Relaxed structures from a DFT study of an SnS-type monolayer of GeS; at +2% strain along the zigzag axis with the other axis held

They can include metastable forms, forms that only their symmetry keeps from distorting, and reference structures, such as a clean host or a free molecule. Many lattices were held, and may come from another functional.

A free-standing sheet (2 Ge and 2 S atoms), relaxed in r2SCAN+rVV10:
4
Lattice="4.596 0 0 0 3.6056 0 0 0 17" pbc="T T F"
S 1.319 0 7.031
Ge 2.667 1.803 7.966
Ge 0.049 0 9.034
S 1.397 1.803 9.969

A free-standing sheet (2 Ge and 2 S atoms), relaxed in r2SCAN:
4
Lattice="4.6901 0 0 0 3.606 0 0 0 17" pbc="T T F"
S 1.35 0 7.034
Ge 2.703 1.803 7.964
Ge 0.068 0 9.036
S 1.422 1.803 9.966

A free-standing sheet (2 Ge and 2 S atoms), relaxed in PBEsol:
4
Lattice="4.0314 0 0 0 3.8109 0 0 0 17" pbc="T T F"
S 1.132 0 6.998
Ge 2.395 1.905 7.918
Ge 4.019 0 9.082
S 1.25 1.905 10.002

A free-standing sheet (2 Ge and 2 S atoms), relaxed in LDA:
4
Lattice="3.9646 0 0 0 3.7892 0 0 0 17" pbc="T T F"
S 1.1 0 7.01
Ge 2.366 1.895 7.902
Ge 3.941 0 9.098
S 1.242 1.895 9.99
